DFT results

With DFT (r2SCAN), we obtain for a-Si0.64Ge0.31P0.05Ox (remark: a learned potential made the glass) a static dielectric constant of 4.55.
With DFT (r2SCAN), we obtain for amorphous silicon titanium oxide (Ti/(Si+Ti) = 0.09) (remark: a learned potential made the glass) a static dielectric constant of 4.31.
Calculations on amorphous Si65Al35 oxide with r2SCAN+rVV10 (remark: a learned potential made the glass) yield a density of 2.412 g/cm³, a Young's modulus of 83.6 GPa, a mean coordination of the cations of 4.07, a mean bond length of 1.678 Å and a formation energy of -3.00 eV/atom.
With DFT (r2SCAN), we obtain for a-Si0.64La0.36Ox (remark: a learned potential made the glass) a calculated gap with tail states of 4.61 eV.